Computed values

* (001) Pt5NiCu6 surface (Immm, No. 71), 5.7 Å thick: PBEsol+SOC surface energy 2.06 J/m²
* YAu8Al4 (C2/m, No. 12), C_i^×, 26-site supercell: LDA density of states within about 0.4 eV of the Fermi level 0.311 states/eV per atom
* Pt4S3Se3Te2 (P1, No. 1), Ga_Pt (next to 5 S and 1 Se), 1 out of 8: r2SCAN+D3(BJ) lattice constant a 3.743 Å, lattice constant b 6.468 Å, lattice constant c 10.93 Å, mean distance from the doped site to its 6 nearest neighbours 2.533 Å, change in volume per atom -0.654 %
* LiBa2AgP2 (P-6m2, No. 187): PBEsol formation energy -0.87 eV per atom
* (10-10) TiPt2Ga surface (P6_3/mmc, No. 194), 7.3 Å thick: r2SCAN surface energy 2.21 J/m²
* Mg3MnN3 (P3): WC largest spin moment on one atom 1.727 μB
* Ti5O9 (P-1), Mg substituting for Ti (site 1 of 6), 1 in 10: r2SCAN density of states within about 0.4 eV of the Fermi level 0.363 states/eV per atom, spin polarisation near the Fermi level 45.59 %, net spin moment of the cell 1.998 μB, largest spin moment on one atom 0.348 μB
* TaPtTe5 (P2_1/m, No. 11), Ta_i^×, 28-site supercell: r2SCAN+D3(BJ) largest shift of a host atom 1.938 Å
* ordered Mg0.5Zn0.5Rh (P4/mmm, No. 123), Mg_Zn^×, 32-site supercell: r2SCAN+SOC density of states within about 0.4 eV of the Fermi level 0.724 states/eV per atom
* (001) La2NiAu2 surface (C2/m, No. 12), 10.5 Å thick: PBEsol surface energy 0.94 J/m²
* Cs2CuAuBr6 (I4/mmm, No. 139): PBEsol (remark: without LO-TO splitting) highest zone-center phonon 299 cm⁻¹
* YSc2Zn (P4/mmm, No. 123), Ga_Zn, 1 out of 8: SG4 density of states within about 0.4 eV of the Fermi level 1.271 states/eV per atom
* ZrNbMn4 (F-43m, No. 216), Mn_Zr^×, 24-site supercell: PBEsol+DMFT largest lasting moment of a d shell in the paramagnet 3.383 μB, largest instantaneous moment of a d shell 3.588 μB
* SrRh2Ga2 (I4/mmm, No. 139): PBEsol+DMFT largest lasting moment of a d shell in the paramagnet 0.000 μB, largest instantaneous moment of a d shell 1.130 μB, mass enhancement of the quasiparticles 1.040
* (110) Pb3SnSe4 surface (P4/mmm, No. 123), 12.1 Å thick: r2SCAN electron affinity 3.25 eV
* BiGaO3 (P2_1/c, No. 14): r2SCAN formation energy -1.64 eV per atom